Computed values

r2SCAN+U and HSE06 gives Bi₂FeSnO₆ [P2₁/c] a highest LO frequency of the IR-active modes of 616 cm⁻¹.

r2SCAN and r2SCAN+rVV10 predicts that CaSn₂P₂ [P6₃/mmc] (remark: has imaginary modes) has a highest LO frequency of the IR-active modes of 333 cm⁻¹.

DFT (r2SCAN) predicts that HfS₂ [P2₁/m] has a highest LO frequency of the IR-active modes of 368 cm⁻¹.

r2SCAN and PBEsol+U predicts that MnV₂Se₄ [C2/m] has a highest LO frequency of the IR-active modes of 310 cm⁻¹.